C₃H₄BrCdN₃S in P2₁/c / r2SCAN+rVV10 shifted to the HSE06 gap / refractive index at long wavelengths: 1.85 / electronic permittivity: 3.44 / refractive index at 589 nm: 1.90 / birefringence at long wavelengths: 0.164 / birefringence at 589 nm: 0.177 / Abbe number: 26
Rb₆U₂Mo₄O₂₁ in P1̄ / r2SCAN shifted to the HSE06 gap + SOC / refractive index at long wavelengths: 1.84 / electronic permittivity: 3.38 / refractive index at 589 nm: 1.88 / birefringence at long wavelengths: 0.030 / birefringence at 589 nm: 0.027 / Abbe number: 28
Na₂Cr₂O₇ in P1̄ / r2SCAN shifted to the HSE06 gap / refractive index at long wavelengths: 1.96 / electronic permittivity: 3.83 / refractive index at 589 nm: 2.03 / birefringence at long wavelengths: 0.123 / birefringence at 589 nm: 0.131 / Abbe number: 17
BeTe in R3̄m / r2SCAN shifted to the HSE06 gap + SOC / refractive index at long wavelengths: 2.58 / electronic permittivity: 6.65 / refractive index at 589 nm: 2.72 / birefringence at long wavelengths: 0.048 / birefringence at 589 nm: 0.064 / onset of direct absorption at 1 per μm: 3.74 eV [expt.: BeTe (F-43m): refractive index 2.65 (at 589 nm); BeTe (zinc blende, F-43m): electronic permittivity 7 (298 K, infrared reflection)]